First-principles data

- amino-functionalized (001) facet of monoclinic-phase HfO2, carrying 3.8 NH2 bridges and 3.8 OH bridges per nm², surface N atom (bonded to 2 H, O and Hf; donating an H bond to F; 0.2 Å above the adsorbate-free surface's top heavy atom) beside reacted ClF3 (split into ClF (with no bond to the surface) and 2 × F (on Hf)), coverage 0.95 per nm²: r2SCAN+rVV10 (remark: the surface is metastable, as it has a lower form; other products may be lower) shortest bond length N-H 1.02 Å, longest bond length N-H 1.03 Å, bond length N-O 1.45 Å, bond length N-Hf 2.31 Å, hydrogen-bond length from H to its acceptor (donated to F) 1.85 Å